First-principles data

BiAlO3 (Pcca), (001) surface, 9.8 Å film by DFT-PBEsol => IP 5.84 eV
tetragonal SrPd2SnAs (P4/nmm), neutral vacancy on the As sublattice, 30-site supercell, all Δμ = 0 relative to the elemental phases by r2SCAN+rVV10 => ΔE_f 1.23 eV
orthorhombic LuPtAl(001) (Pnma), 11.5 Å thick by HSEsol+SOC => electron work function 3.46 eV
hexagonal Ti4SiC2S (P-6m2), neutral vacancy on the S sublattice, 32-site supercell, all Δμ = 0 relative to the elemental phases by DFT (LDA) (remark: doubtful: it includes the strain energy of another functional's geometry) => ΔE_f 4.22 eV
Nb2Se3 (P3m1), sheet, 2 layers by DFT-r2SCAN => electronic density of states near the Fermi level (within about 0.2 eV) 0.455 states/eV per atom
tetragonal Ta5Ti6NbAl12 (I4/mmm) by DFT-r2SCAN => volume per atom 16.3 Å³ per atom
tetragonal VNbMo2O10 (P4mm), neutral H interstitial defect, 28 atoms per supercell by DFT-PBEsol => electronic density of states near the Fermi level (within about 0.4 eV) 0.209 states/eV per atom, spin polarisation near the Fermi level -1.16 %, net spin magnetisation per cell 1.229 μB, maximum local spin moment 0.503 μB
tetragonal Mg2CuAl(110) (P4mm), 8.5 Å thick by DFT-r2SCAN => surface energy γ 0.90 J m⁻²
orthorhombic AuBiOSe (Cmme) by SevenNet-l3i5 (machine-learned potential) => volume per atom 19.9 Å³ per atom
natisite-type Na2TiGeO5, neutral vacancy on the Ge sublattice, 36 atoms per supercell by AM05+SOC => net spin magnetisation per cell 4 μB, maximum local spin moment 0.756 μB, maximum absolute m_orb over all atomic sites 0.002 μB
monoclinic CdAl4Sb2As2Se (Pm) by DFT-HSE06 => orientationally averaged effective hole mass (harmonic average) 0.265 m₀, median energy of optical transitions 4.674 eV
tetragonal Tl2PtCl5Br(100) (I4mm), 6.9 Å thick by DFT-PBEsol => calculated bandgap energy 1.56 eV